First-principles data

| compound | space group | system | theory | remark | result |
|---|---|---|---|---|---|
| BaHgS2 | No. 26 | p-type transport | r2SCAN + SOC | - | Seebeck coefficient (1e+18 cm⁻³ doping, 900 K) 736 μV/K; Seebeck coefficient (1e+19 cm⁻³ doping, 900 K) 540 μV/K; Seebeck coefficient (1e+20 cm⁻³ doping, 900 K) 342 μV/K; Seebeck coefficient (1e+21 cm⁻³ doping, 900 K) 150 μV/K |
| Pd3TlH | No. 221 | p-type transport | r2SCAN + SOC | The undoped crystal's own electrons and holes change the coefficient by 10 μV/K or more up to 10²¹ per cm³ at 300 K, up to 10²¹ at 600 K and up to 10²¹ at 900 K, and the second set's often at heavier doping and lower temperature too. Those values hang on the overlap, and on giving electrons and holes the same relaxation time. r2SCAN can close a real gap. HSE06 gives these bands no gap | Seebeck coefficient (1e+18 cm⁻³ doping, 900 K) 23 μV/K; Seebeck coefficient (1e+19 cm⁻³ doping, 900 K) 23 μV/K; Seebeck coefficient (1e+20 cm⁻³ doping, 900 K) 23 μV/K; Seebeck coefficient (1e+21 cm⁻³ doping, 900 K) 23 μV/K |
| PbZrO3 | P4mm | electrons | HSE06 + SOC | - | Seebeck coefficient (1e+18 cm⁻³ doping, 900 K) -508 μV/K; Seebeck coefficient (1e+19 cm⁻³ doping, 900 K) -312 μV/K; Seebeck coefficient (1e+20 cm⁻³ doping, 900 K) -135 μV/K |
| Ca3Sn2O7 | Cmcm | electrons | r2SCAN + SOC | - | Seebeck coefficient (1e+18 cm⁻³ doping, 900 K) -534 μV/K; Seebeck coefficient (1e+19 cm⁻³ doping, 900 K) -338 μV/K; Seebeck coefficient (1e+20 cm⁻³ doping, 900 K) -156 μV/K |
| AgAsS2 | R-3 | electrons | HSE06 + SOC | - | Seebeck coefficient (1e+18 cm⁻³ doping, 900 K) -722 μV/K; Seebeck coefficient (1e+19 cm⁻³ doping, 900 K) -523 μV/K; Seebeck coefficient (1e+20 cm⁻³ doping, 900 K) -324 μV/K; Seebeck coefficient (1e+21 cm⁻³ doping, 900 K) -112 μV/K |
| Cu(NH3)2Br | No. 15 | p-type transport | HSE06 + SOC | - | Seebeck coefficient (1e+18 cm⁻³ doping, 900 K) 710 μV/K; Seebeck coefficient (1e+19 cm⁻³ doping, 900 K) 512 μV/K; Seebeck coefficient (1e+20 cm⁻³ doping, 900 K) 314 μV/K; Seebeck coefficient (1e+21 cm⁻³ doping, 900 K) 124 μV/K |
| Ba2SrSc2O6 | I4/mmm | electrons | HSE06 + SOC | - | Seebeck coefficient (1e+18 cm⁻³ doping, 900 K) -655 μV/K; Seebeck coefficient (1e+19 cm⁻³ doping, 900 K) -457 μV/K; Seebeck coefficient (1e+20 cm⁻³ doping, 900 K) -259 μV/K; Seebeck coefficient (1e+21 cm⁻³ doping, 900 K) -75 μV/K |
| In4AsP3 | Amm2 | holes | r2SCAN + SOC | The undoped crystal's own electrons and holes change the coefficient by 10 μV/K or more up to 10¹⁸ per cm³ at 900 K, and the second set's often at heavier doping and lower temperature too. Those values hang on the gap, and on giving electrons and holes the same relaxation time. r2SCAN usually makes a gap too narrow. HSE06 gives these bands a gap of 1.06 eV | Seebeck coefficient (1e+18 cm⁻³ doping, 900 K) 525 μV/K; Seebeck coefficient (1e+19 cm⁻³ doping, 900 K) 466 μV/K; Seebeck coefficient (1e+20 cm⁻³ doping, 900 K) 277 μV/K; Seebeck coefficient (1e+21 cm⁻³ doping, 900 K) 114 μV/K |
| NbS4 | C2/c | holes | r2SCAN + SOC | The undoped crystal's own electrons and holes change the coefficient by 10 μV/K or more up to 10¹⁸ per cm³ at 900 K, and the second set's often at heavier doping and lower temperature too. Those values hang on the gap, and on giving electrons and holes the same relaxation time. r2SCAN usually makes a gap too narrow | Seebeck coefficient (1e+18 cm⁻³ doping, 900 K) 547 μV/K; Seebeck coefficient (1e+19 cm⁻³ doping, 900 K) 525 μV/K; Seebeck coefficient (1e+20 cm⁻³ doping, 900 K) 328 μV/K; Seebeck coefficient (1e+21 cm⁻³ doping, 900 K) 126 μV/K |
| CdS | R3m | holes | r2SCAN + SOC | - | Seebeck coefficient (1e+18 cm⁻³ doping, 900 K) 736 μV/K; Seebeck coefficient (1e+19 cm⁻³ doping, 900 K) 538 μV/K; Seebeck coefficient (1e+20 cm⁻³ doping, 900 K) 341 μV/K; Seebeck coefficient (1e+21 cm⁻³ doping, 900 K) 157 μV/K |
| HgZn3S4 | No. 31 | p-type transport | r2SCAN + SOC | - | Seebeck coefficient (1e+18 cm⁻³ doping, 900 K) 718 μV/K; Seebeck coefficient (1e+19 cm⁻³ doping, 900 K) 520 μV/K; Seebeck coefficient (1e+20 cm⁻³ doping, 900 K) 326 μV/K; Seebeck coefficient (1e+21 cm⁻³ doping, 900 K) 150 μV/K |
| Mg3(BO3)(OH)3 | No. 176 | p-type transport | HSE06 + SOC | The holes are so heavy that they may hop rather than move in bands, which the calculation assumes | Seebeck coefficient (1e+18 cm⁻³ doping, 900 K) 922 μV/K; Seebeck coefficient (1e+19 cm⁻³ doping, 900 K) 724 μV/K; Seebeck coefficient (1e+20 cm⁻³ doping, 900 K) 525 μV/K; Seebeck coefficient (1e+21 cm⁻³ doping, 900 K) 325 μV/K |
| Sr2ScAlSe5 | No. 36 | p-type transport | HSE06 + SOC | - | Seebeck coefficient (1e+18 cm⁻³ doping, 900 K) 664 μV/K; Seebeck coefficient (1e+19 cm⁻³ doping, 900 K) 466 μV/K; Seebeck coefficient (1e+20 cm⁻³ doping, 900 K) 273 μV/K; Seebeck coefficient (1e+21 cm⁻³ doping, 900 K) 110 μV/K |
| Ba(PF6)2 | No. 115 | p-type transport | HSE06 + SOC | The holes are so heavy that they may hop rather than move in bands, which the calculation assumes | Seebeck coefficient (1e+18 cm⁻³ doping, 900 K) 878 μV/K; Seebeck coefficient (1e+19 cm⁻³ doping, 900 K) 679 μV/K; Seebeck coefficient (1e+20 cm⁻³ doping, 900 K) 481 μV/K; Seebeck coefficient (1e+21 cm⁻³ doping, 900 K) 281 μV/K |
| In2AlSb3 | No. 119 | p-type transport | r2SCAN + SOC | The undoped crystal's own electrons and holes change the coefficient by 10 μV/K or more up to 10¹⁹ per cm³ at 900 K, and the second set's often at heavier doping and lower temperature too. Those values hang on the gap, and on giving electrons and holes the same relaxation time. r2SCAN usually makes a gap too narrow. HSE06 gives these bands a gap of 0.70 eV | Seebeck coefficient (1e+18 cm⁻³ doping, 900 K) 124 μV/K; Seebeck coefficient (1e+19 cm⁻³ doping, 900 K) 366 μV/K; Seebeck coefficient (1e+20 cm⁻³ doping, 900 K) 197 μV/K; Seebeck coefficient (1e+21 cm⁻³ doping, 900 K) 75 μV/K |
| MoAl5 | P6322 | electrons | HSE06 + SOC | - | Seebeck coefficient (1e+18 cm⁻³ doping, 900 K) 5 μV/K; Seebeck coefficient (1e+19 cm⁻³ doping, 900 K) 5 μV/K; Seebeck coefficient (1e+20 cm⁻³ doping, 900 K) 5 μV/K; Seebeck coefficient (1e+21 cm⁻³ doping, 900 K) 5 μV/K |